Computed values

compound; case; functional; remark; result
amorphous 10:1:1 indium-gallium-zinc oxide; "O atom (of a hydroxyl; neighbours In at 2.12 Å (which has 5 O), Zn at 2.17 Å (4 O), In at 2.35 Å (6 O); H at 0.987 Å; 0.99 Å from the defect) at interstitial H (charge -1; as a hydroxyl; nearest metals In at 2.3 Å, Zn at 2.4 Å, In at 2.5 Å, In at 2.7 Å and In at 2.9 Å)"; HSE06 on r2SCAN geometries; "such values missed their lab check; a learned potential made the glass; it may ionize in a larger cell; metals trap two of the electrons, and in HSE06 such forms are almost never as stable as charge +1; includes a lasting rearrangement of the glass"; "C_Q (e²qQ/h) of ¹⁷O -3.92 MHz; electric field gradient asymmetry parameter 0.25"
a-GaZnO (Ga:Zn = 1:1); "O atom (bonded to 3 Ga; 3.72 Å from the defect) at an O vacancy holding one H (charge +1; as H on metal; the missing O was bonded to 2 Ga and 1 Zn; nearest metals Zn at 1.9 Å, Ga at 2.0 Å, Ga at 3.1 Å, Zn at 3.3 Å and Zn at 3.5 Å)"; HSE06 on r2SCAN geometries; "such values missed their lab check; a learned potential made the glass"; C_Q (e²qQ/h) of ¹⁷O 4.78 MHz
a-InZnO (In:Zn = 1:2); O atom (bonded to 3 In and 1 Zn at 2.12 to 2.28 Å), pristine structure from quench run 6; LAK on r2SCAN geometries; "such values missed their lab check; a learned potential made the glass"; C_Q (e²qQ/h) of ¹⁷O -2.64 MHz
amorphous 2:1:3 indium-gallium-zinc oxide; O atom (bonded to 3 In and 1 Zn at 1.96 to 2.40 Å), pristine structure from quench run 6; r2SCAN with semicore states; "such values missed their lab check; a learned potential made the glass; the sign means little, as η is near 1"; C_Q (e²qQ/h) of ¹⁷O 2.29 MHz
amorphous Ga-Zn oxide (Ga:Zn = 5:1); O atom (bonded to 2 Ga and 1 Zn at 1.80 to 2.15 Å), defect-free, quenched sample 6; r2SCAN with semicore states; "such values missed their lab check; a learned potential made the glass"; C_Q (e²qQ/h) of ¹⁷O 5.73 MHz
amorphous In-Ga-Zn oxide (In:Ga:Zn = 2:1:2); "O atom (bonded to 1 In, 1 Ga and 1 Zn; 3.73 Å from the defect) at interstitial H (charge -1; as H on metal; nearest metals Zn at 1.7 Å, Zn at 1.8 Å, In at 3.0 Å, Ga at 3.0 Å and In at 3.2 Å)"; LAK on r2SCAN geometries; "such values missed their lab check; a learned potential made the glass; usually not the lowest form at this charge"; C_Q (e²qQ/h) of ¹⁷O 3.49 MHz
amorphous InGaZnO4 quenched at 3 K/ps; "O atom (bonded to 1 In, 1 Ga and 1 Zn; 2.79 Å from the defect) at an O vacancy with one H 4.4 Å away (charge +1; as H on metal; the missing O was bonded to 2 Ga and 1 Zn; the metals nearest to the vacant site are Ga at 1.8 Å, Ga at 2.0 Å, Zn at 2.7 Å, Zn at 2.9 Å and Zn at 3.2 Å)"; HSE06 on r2SCAN geometries; "such values missed their lab check; a learned potential made the glass"; C_Q (e²qQ/h) of ¹⁷O -4.88 MHz
amorphous In-Ga oxide (In:Ga = 1:5); O atom (bonded to 3 Ga at 1.82 to 1.92 Å) (the higher in coupling of 2 such), defect-free, quenched sample 8; r2SCAN with semicore states; "such values missed their lab check; a learned potential made the glass"; C_Q (e²qQ/h) of ¹⁷O 5.35 MHz
amorphous Ga-Zn oxide (Ga:Zn = 1:5); "O atom (bonded to 1 Ga and 2 Zn; 2.75 Å from the defect) at an O vacancy (charge +2; the missing O was bonded to 4 Zn; nearest metals Zn at 2.3 Å, Zn at 2.4 Å, Zn at 2.6 Å, Zn at 3.3 Å and Zn at 3.4 Å)"; r2SCAN; "such values missed their lab check; a learned potential made the glass"; "C_Q (e²qQ/h) of ¹⁷O 3.93 MHz; electric field gradient asymmetry parameter 0.25"
amorphous In-Ga-Zn oxide (In:Ga:Zn = 1:3:6); O atom (bonded to 2 Ga and 1 Zn at 1.82 to 2.05 Å), defect-free, quenched sample 7; r2SCAN with semicore states; "such values missed their lab check; a learned potential made the glass"; C_Q (e²qQ/h) of ¹⁷O 5.41 MHz
amorphous 1:1:4 indium-gallium-zinc oxide; "O atom (bonded to 2 In and 2 Zn; 3.22 Å from the defect) at an O vacancy with one H 3.4 Å away (charge -1; as H on metal; the missing O was bonded to 1 Ga and 2 Zn; the metals nearest to the vacant site are Zn at 1.6 Å, Zn at 1.7 Å, Zn at 2.1 Å, Zn at 2.2 Å and Zn at 3.3 Å)"; HSE06 on r2SCAN geometries; "such values missed their lab check; a learned potential made the glass; it may ionize in a larger cell; metals trap two of the electrons, and in HSE06 such forms are almost never as stable as charge +1; includes a lasting rearrangement of the glass"; C_Q (e²qQ/h) of ¹⁷O -3.34 MHz
a-InZnO (In:Zn = 2:1); O atom (bonded to 3 In and 1 Zn at 2.01 to 2.26 Å), pristine structure from quench run 6; r2SCAN with semicore states; "such values missed their lab check; a learned potential made the glass"; C_Q (e²qQ/h) of ¹⁷O 2.18 MHz
a-GaZnO (Ga:Zn = 1:2); "O atom (bonded to 3 Ga; 3.31 Å from the defect) at interstitial H (charge -1; as a hydroxyl; nearest metals Ga at 2.3 Å, Ga at 2.5 Å, Ga at 2.5 Å, Zn at 3.0 Å and Zn at 3.5 Å)"; LAK on r2SCAN geometries; "such values missed their lab check; a learned potential made the glass; metals trap two of the electrons, and in HSE06 such forms are almost never as stable as charge +1"; C_Q (e²qQ/h) of ¹⁷O 5.73 MHz
amorphous In-Ga oxide (In:Ga = 2:1); O atom (bonded to 3 In and 1 Ga at 1.87 to 2.30 Å), defect-free, quenched sample 7; LAK on r2SCAN geometries; "such values missed their lab check; a learned potential made the glass"; C_Q (e²qQ/h) of ¹⁷O 3.50 MHz
a-GaZnO (Ga:Zn = 2:1); "O atom (bonded to 3 Ga; 2.98 Å from the defect) at interstitial H (charge +1; as a hydroxyl; nearest metals Ga at 2.3 Å, Ga at 2.6 Å, Ga at 2.7 Å, Ga at 3.1 Å and Ga at 3.3 Å)"; HSE06 on r2SCAN geometries; "such values missed their lab check; a learned potential made the glass; includes a lasting rearrangement of the glass"; C_Q (e²qQ/h) of ¹⁷O 6.29 MHz
amorphous In-Ga-Zn oxide (In:Ga:Zn = 5:1:6); "O atom (bonded to 2 In and 2 Zn; 3.10 Å from the defect) at an O vacancy holding one H (charge +1; as H on metal; the missing O was bonded to 2 In and 2 Zn; nearest metals Zn at 2.0 Å, In at 2.1 Å, In at 2.1 Å, Ga at 3.7 Å and Ga at 3.7 Å)"; HSE06 on r2SCAN geometries; "such values missed their lab check; a learned potential made the glass; includes a lasting rearrangement of the glass"; C_Q (e²qQ/h) of ¹⁷O 2.26 MHz